Calculated properties

[PBEsol] HgTi3N2 [P63/mmc]: E_form = -1.43 eV/atom
[r2SCAN+rVV10] Sc5Sb2Te [Pnma]: E_form = -1.02 eV/atom
[r2SCAN] PbLiI3 [R-3, no. 148]: E_form = -0.98 eV/atom
[r2SCAN+rVV10] Sb3Te [Cmcm, no. 63]: E_form = 0.04 eV/atom
[r2SCAN] MoGeAs [C2/m, no. 12]: E_form = -0.18 eV/atom
[r2SCAN+rVV10] SrBi2O6 [P-31m]: E_form = -1.55 eV/atom
[r2SCAN] Mn4HfP2 [P4_2/mnm, no. 136]: E_form = -0.64 eV/atom
[r2SCAN] Al2Ti5CN2 [R3m, no. 160]: E_form = -1.24 eV/atom
[r2SCAN+rVV10] 2H-NbSe2, no spin: E_form = -0.99 eV/atom
[vdW-DF-cx] NiLaSb [P6_3/mmc, no. 194]: E_form = -0.89 eV/atom
[r2SCAN] W15CoB16 [C2]: E_form = -0.34 eV/atom
[r2SCAN+U] CrSmO3 [Pnma, no. 62]: E_form = -3.20 eV/atom
[r2SCAN+rVV10] BaBrCl [P4/nmm, no. 129]: E_form = -2.79 eV/atom
[r2SCAN] ZnTi3O [Cmcm, no. 63]: E_form = -1.30 eV/atom
[PBEsol] Nb2Hf2C3 [C2/m, no. 12]: E_form = -0.81 eV/atom
[r2SCAN+rVV10] GdLi3I3Br3 [R3, no. 146]: E_form = -1.64 eV/atom
[HSE06] Mn2BaO3 [Immm, no. 71]: E_form = -2.17 eV/atom
[r2SCAN+rVV10] Lu2SiO5 [P2_1/c, no. 14]: E_form = -3.66 eV/atom
[r2SCANh] GaBi3Si6O18 [P3, no. 143]: E_form = -2.45 eV/atom
[r2SCAN+rVV10] Sn23Ge8RuTe32 [Cm]: E_form = -0.18 eV/atom
[r2SCAN] D022 VNi3 [I4/mmm]: E_form = -0.22 eV/atom
[r2SCAN] Pd2SrSi2 [I4/mmm, no. 139]: E_form = -0.76 eV/atom
[r2SCAN] Sn12AgSr3O16 [P1, no. 1]: E_form = -1.64 eV/atom
[r2SCAN+rVV10] Na3GeTe3 [P2_1/c, no. 14]: E_form = -0.78 eV/atom
[r2SCAN] CaMg6O(AsO4)4 [R-3m]: E_form = -2.20 eV/atom
[r2SCAN] Dy2CuAl3 [R-3m]: E_form = -0.52 eV/atom
[r2SCAN] TiOF [P2_1/c, no. 14]: E_form = -3.37 eV/atom
[B3LYP] Cu7SrP8N16 [I-4, no. 82]: E_form = -0.10 eV/atom
[r2SCAN] Ta3SiN4 [Pm-3m, no. 221]: E_form = -0.53 eV/atom
[optB86b-vdW] HgRb2Te2 [Ibam, no. 72]: E_form = -0.77 eV/atom
[r2SCAN] Ni2ZrCaAs2 [P6_3/mmc, no. 194]: E_form = -0.96 eV/atom
[HSE06] V6O13 [C2]: E_form = -2.50 eV/atom; vs experimental value: V6O13 (C2/m): formation enthalpy = -2.41 eV/atom (298 K)